{"compound": "interstitial O at the coincidence interface of IrAl(110) with Ta-terminated WC-type TaN(0001)", "system": "one solute atom per 1.14 nm², matched at 9:16 surface cells, rotated by 5.9°, TaN strained by -0.4% and -4.2%", "method": "r²SCAN", "remark": "this method missed its lab check; an idealized interface, with no sites tried inside the TaN; the host has moments that may be an artifact; the conductor would break within itself first", "solute-induced change in the work of separation per solute atom in the Rice-Wang model, solute on the IrAl side after fracture (negative = embrittling) [eV]": -0.06, "change in work of separation per unit area, solute on the IrAl fracture surface [J m⁻²]": -0.01}
{"compound": "reaction Al(CH3CH(CH2)CH3)3I* + ZrI3* → Al(CH3CH(CH2)CH3)2I* + Zr(CH3CH(CH2)CH3)I3* on Al-terminated D023-ZrAl3(110)", "method": "RPBE//rev-vdW-DF2", "remark": "an adsorbate has partly split", "activation energy Ea (reference: reactants adsorbed separately) [eV]": 1.69}
{"compound": "Ge(100)-(2×1):H,OH with one of each on every dimer and all OH along the same edge of the row", "system": "surface O atom (bonded to Ge, and to Zr of the adsorbate; 0.1 Å above the adsorbate-free surface's top heavy atom) beside the adsorbed product of the step O-H* + ZrCl4 → O-ZrCl3* + HCl, coverage 0.78 per nm²", "method": "r²SCAN+rVV10", "remark": "the product may have lower forms", "bond length d(O-Ge) [Å]": 1.81, "distance from surface O to the bonded Zr atom of the adsorbate [Å]": 1.91}
{"compound": "zinc-blende AlP", "space_group": "F-43m", "system": "interstitial Mn", "method": "HSE", "remark": "a lower state may be missing; less sure for a partly filled d or f shell; this method missed its lab check", "(+/2+) charge transition level above the VBM [eV]": 1.51, "(+/2+) charge transition level below the CBM [eV]": 0.77, "(0/+) charge transition level above the VBM [eV]": 2.13, "(0/+) charge transition level below the CBM [eV]": 0.16}
{"compound": "amorphous gallium zinc oxide with an atomic Ga:Zn ratio of 1:1", "system": "O atom (bonded to 1 Ga and 3 Zn; 3.41 Å from the defect) at interstitial H (charge -1; as H on metal; nearest metals Zn at 1.7 Å, Zn at 1.7 Å, Zn at 3.2 Å, Ga at 3.3 Å and Ga at 3.3 Å)", "method": "LAK on r²SCAN geometries", "remark": "such values missed their lab check; a learned potential made the glass; usually not the lowest form at this charge", "C_Q(¹⁷O) [MHz]": -2.48}
{"compound": "polar Pca2₁ Hf0.5Zr0.5O2 with cation-site fractions of 12.5% Y and 6.25% Mo", "system": "stress-free, one quasi-random Hf13Zr13Y4Mo2O64 cell, lowest unconstrained path found for polarization reversal in 32 formula units", "method": "HSE06 on r²SCAN+rVV10 geometries", "remark": "not checked against measurements; the saddle is unconfirmed", "activation barrier for ferroelectric switching [meV per formula unit]": 10.1}
{"compound": "Pt", "space_group": "Fm-3m", "system": "free-standing 0.68 nm thick (111) film, 3 atomic layers, with 7.5 H atoms/nm² adsorbed in an ordered layer on the top face", "method": "GGA-PBEsol", "DOS at EF per conductor atom [states/(eV atom)]": 1.81}
{"compound": "rutile SnO2", "space_group": "P42/mnm", "system": "C on O's site, net spin 0 μB at charge 0 and 1 μB at charge -1", "method": "HSE", "remark": "one charge is never the lowest (negative U); a lower electronic state was found; such energies were too low in their lab check", "Franck-Condon photoionization energy for electron release from charge -1 [eV]": 1.58, "vertical emission energy for radiative capture of a hole by the defect in charge state -1 [eV]": 1.29}